Within r²SCAN on HSE06 geometries, the Beᵢ-P_N complex in wurtzite gallium nitride (P6₃mc, hexagonal) (charge +1, spin 1/2, about Cs symmetry, nucleus: Ga with 4 N at 1.93 to 1.94 Å, 4.57 Å from the atom with the most spin) (remark: this charge is never the stable one; the isotropic part lacks core polarization; in a test radical the isotropic part was over 25% off the all-electron value) is found to have an isotropic hyperfine parameter a(⁶⁹Ga) of 64.6 MHz and a ⁶⁹Ga anisotropic hyperfine parameter b (A∥ = a + 2b) of 2.46 MHz.